When a hexagonal Ag2Ba2AsSb(11-20) slab (No. 187) (9.4-Å-thick slab) is calculated with r²SCAN, the surface energy σ is 0.72 J m⁻².
We ran LDA on a tetragonal CuZr4As(101) slab (No. 124) (6.2-Å-thick slab) (remark: doubtful: it includes the strain energy of another functional's geometry) and found that its surface energy σ is 2.04 J m⁻².
When a tetragonal Sn5AuSb4(100) slab (No. 139) (4.2-Å-thick slab) is calculated with PET-OMAD-S (machine-learned potential), the surface energy σ is 0.35 J m⁻².
We ran r²SCAN on the (101) surface of Nb4GaSb2 (I4/mcm) (4.5 Å film) and found that its surface energy σ is 1.54 J m⁻².
When a hexagonal Zn6Zr2Sc(10-10) slab (No. 191) (19.2-Å-thick slab) is calculated with PET-MAD-S 1.6 (machine-learned potential), the surface energy σ is 1.77 J m⁻².
We ran LDA on an InTi2N MAX phase(10-10) slab (5.3-Å-thick slab) (remark: doubtful: it includes the strain energy of another functional's geometry) and found that its surface energy σ is 2.47 J m⁻².
We ran GGA-PBEsol on a monoclinic Au5Ta(110) slab (No. 12) (5.6-Å-thick slab) (remark: doubtful: this method may have relaxed the cell to another structure than the given one) and found that its surface energy σ is 1.41 J m⁻².
We ran r²SCAN on a tetragonal Ni2SrSi2(101) slab (No. 139) (3.7-Å-thick slab) and found that its surface energy σ is 1.25 J m⁻².
When a monoclinic SnAg2Ba2(010) slab (No. 15) (12.6-Å-thick slab) is calculated with GGA-PBEsol, the surface energy σ is 0.71 J m⁻².
We ran vdW-DF3-opt2 on a tetragonal Al2Zn4Ca(101) slab (No. 139) (4.1-Å-thick slab) (remark: doubtful: it includes the strain energy of another functional's geometry) and found that its surface energy σ is 0.99 J m⁻².
When a tetragonal Rh4Ir5(001) slab (No. 139) (5.7-Å-thick slab) is calculated with r²SCAN, the surface energy σ is 2.95 J m⁻².
When a tetragonal Fe7Mn(100) slab (No. 139) (3.9-Å-thick slab) is calculated with GGA-PBEsol (remark: doubtful), the surface energy σ is 2.83 J m⁻².